Computed values

Q: What does RPBE give for B2 MgPd (110)?
A: The RPBE-calculated oxygen adsorption energy ΔE_O* is -0.04 eV, the RPBE-calculated carbon adsorption energy ΔE_C* is 3.53 eV and the RPBE adsorption energy of C relative to that of O is 3.573 eV.

Task: estimate the RPBE result for CsFe2S3 (110) in Cmcm, orthorhombic (remark: relaxed again to a b axis 10% longer than its try's).
Answer: RPBE-calculated oxygen adsorption energy ΔE_O* 1.605 eV

Task: estimate the RPBE result for the (001) surface of Ca3Cu4Ge4 in Immm.
Answer: RPBE-calculated oxygen adsorption energy ΔE_O* -0.80 eV

Task: estimate the RPBE result for RuIr2 (0001) in P-3m1, trigonal.
Answer: RPBE-calculated oxygen adsorption energy ΔE_O* 1.14 eV